Simulation summary

formula & symmetry & case & functional & remark & result \\
\hline
O vacancy with added H near the interface of orthorhombic Hf0.5Zr0.5O2(100) on amorphous SiO2 & - & d = 0.3 Å from interface 1, in the o-Hf$_{0.5}$Zr$_{0.5}$O$_2$ region & HSE & one site in one model; includes a wider rearrangement of the stack; not checked against measurements & binding energy (positive if bound) relative to interstitial H 2.8 Å into the amorphous SiO2 (Fermi level at the CBM of orthorhombic Hf0.5Zr0.5O2) -0.43 eV \\
gaseous PH2I & - & name: iodophosphine & ωB97M-V without VV10//ωB97X-D3(BJ) & not checked against measurements & mean static electronic polarizability volume α′ 9.48 Å3 \\
Ru & P63/mmc & free-standing 0.7 nm thick (10-10) film, 6 atomic layers, both faces Ru-terminated and cut 0.78 Å above the next layer, with 8.7 Cl atoms/nm² adsorbed in an ordered layer on the top face, 300 K, current along [1-210] & RPBE on rescaled r²SCAN geometries & not checked against measurements; functionals differ widely on its moments; the adsorbed atoms are so close that they probably repel and overlap & width-normalized ballistic conductance 12.6 G₀/nm; area-normalized ballistic conductance 1.37 ×10¹⁵ S/m²; area-normalized ballistic conductance relative to bulk 0.954; (σ/τ)/(σ/τ)_bulk at equal constant τ 0.573; G↑/(G↑ + G↓) in the ballistic limit (↑ = majority spin) 50 %; ballistic conductance normalized to the clean-film value in the same crystallographic direction 0.786 \\
dimerized Si$_{0.5}$Ge$_{0.5}$(100)-(2×1) with all dimer atoms singly capped by hydrogen & - & etch step (*Si)2Ge(OH)2 + H2O(g) + H2O(g) → (*Si)Ge(OH)3 + *SiH + H2O(g) (H2O breaking the Ge-Si back bond, with a second H2O as the proton's relay; once the site has reacted with 1 H2O), at the Ge atom initially bonded to two O (1.79, 1.81 Å) and two Si (2.40, 2.41 Å), 2.40 Å bond cleaved, 1.22 nm² surface cell & HSE06-D3(BJ)//r²SCAN+rVV10 with a ωB97M-V cluster correction & not checked against measurements; one random arrangement of the alloy & total adsorption energy of the two co-adsorbed reactants (negative for exothermic adsorption) -1.01 eV; net energy change from isolated reactants to isolated products -0.01 eV; ΔE (separated reactants → adsorbed products) -0.43 eV; E$_{des}$ of the gaseous product 0.43 eV \\
gas-phase dissociative electron attachment e⁻ + AlMe2(OH) → AlMe(OH) + CH3⁻ & - & - & ωB97M-V//ωB97X-D3(BJ) & not checked against measurements & thermochemical reaction threshold ΔE(0 K) 3.57 eV \\
rearranged form of bare C54-TiSi2(001), after adsorbing 3.8 Cl per nm² & - & removal of one surface atom as TiCl(g), 1.57 nm² cell & RPBE//r²SCAN+rVV10 & not checked against measurements; a rebuilt layer, which a real surface needn't reach; an upper bound & E$_{rem}$, lowest value among the sites found, any ligands sourced from the surface 5.15 eV \\
Ga3≡N• dangling bond near the Si$_3$N$_4$/polar GaN interfaces & - & 0.8 Å into the GaN from interface 2, the N face, (000-1), of GaN against Si3N4, total charge 0, reaction: N-H + H′2 → N-H′ + HH′ & HISS & one path at one site in one model; more than one step, with one saddle converged; not checked against measurements & E(TS) w.r.t. isolated passivated site (q = 0) + gas-phase H$_2$ 2.34 eV \\
single Ca atom on freestanding 1H-WS$_2$ monolayer with an S divacancy formed by removing the top and bottom S atoms of one column & - & at the first-order saddle point of the penetration path & r²SCAN+rVV10 & - & energy required to deform the sheet 6.00 eV \\